{"compound": "WSeTe", "system": "sheet, -2.4% biaxial strain in its plane", "method": "r2SCAN meta-GGA", "E_vac − E_CBM [eV]": 3.41}
{"compound": "MnSb₂F₁₂", "system": "sheet, +0.75% in-plane uniaxial strain perpendicular to the shortest lattice vector", "method": "HSE03", "E_vac − E_CBM [eV]": 5.48}
{"compound": "W2Mo2S5Se3", "system": "sheet, +1.2% uniaxial strain in its plane, at right angles to a shortest lattice vector", "method": "optB88-vdW", "remark": "doubtful", "E_vac − E_CBM [eV]": 3.84}
{"compound": "GeTe", "system": "sheet, under an in-plane biaxial strain of +0.5%", "method": "PBE+SOC", "E_vac − E_CBM [eV]": 3.37}
{"compound": "SnGeO₄", "system": "sheet", "method": "GGA-PBE", "E_vac − E_CBM [eV]": 5.41}
{"compound": "Sb₂SeTe₂", "system": "sheet, under an in-plane biaxial strain of -1.5%", "method": "HSE06 hybrid DFT", "remark": "doubtful", "E_vac − E_CBM [eV]": 3.75}
{"compound": "SnPtS₄", "system": "sheet", "method": "GGA-PBE", "E_vac − E_CBM [eV]": 4.79}
{"compound": "InGaSe₂", "system": "sheet", "method": "BLYP", "E_vac − E_CBM [eV]": 4.60}
{"compound": "ScGe₂SbS₅", "system": "sheet", "method": "r2SCAN meta-GGA", "remark": "doubtful", "E_vac − E_CBM [eV]": 5.57}
{"compound": "GeBi₂Te₄", "system": "sheet, under an in-plane biaxial strain of +1%", "method": "r2SCAN meta-GGA", "remark": "doubtful", "E_vac − E_CBM [eV]": 4.19}
{"compound": "MoTe₂", "system": "sheet, under an in-plane biaxial strain of +0.5%", "method": "DFT-LDA", "E_vac − E_CBM [eV]": 4.00}
{"compound": "Hf₃Se₅Te", "system": "sheet", "method": "HSE06@PBE", "E_vac − E_CBM [eV]": 4.51}
{"compound": "ScSb₃Se₂Te₄", "system": "sheet", "method": "DFT-LDA", "remark": "doubtful", "E_vac − E_CBM [eV]": 4.36}
{"compound": "HfZrSe₄", "system": "sheet, uniaxially strained by +3% along a shortest lattice vector, transverse dimensions unchanged", "method": "GGA-PBE", "E_vac − E_CBM [eV]": 5.13}
{"compound": "BiCl₃", "system": "sheet", "method": "PW91", "E_vac − E_CBM [eV]": 4.51}
{"compound": "BiIn₂SbTe₆", "system": "sheet, uniaxial strain εxx = -1%, x ∥ shortest lattice vector", "method": "HSEsol", "remark": "doubtful: the step to a band edge, which was taken from another method's bands, may not hold here", "E_vac − E_CBM [eV]": 5.12}
{"compound": "WTe₂", "system": "sheet", "method": "r2SCAN meta-GGA", "E_vac − E_CBM [eV]": 3.75}
{"compound": "Bi₂SeS₂", "system": "sheet", "method": "MS2", "E_vac − E_CBM [eV]": 3.80}
{"compound": "Tl₃Ga₃S₂Se₄", "system": "sheet", "method": "PBE+D4", "E_vac − E_CBM [eV]": 4.58}
{"compound": "GaTe", "system": "sheet", "method": "PBE+D3(BJ)", "E_vac − E_CBM [eV]": 3.82}
{"compound": "W₂MoS₆", "system": "sheet, under an in-plane biaxial strain of +1%", "method": "GGA-PBEsol", "E_vac − E_CBM [eV]": 4.14}
{"compound": "Sc₂SeTe₂", "system": "sheet", "method": "GGA-PBEsol", "E_vac − E_CBM [eV]": 5.05}
{"compound": "ZnSc2Se4", "system": "sheet", "method": "r2SCAN meta-GGA", "E_vac − E_CBM [eV]": 4.24}
{"compound": "WMoSe₃Te", "system": "sheet", "method": "r2SCAN+SOC", "remark": "doubtful", "E_vac − E_CBM [eV]": 4.13}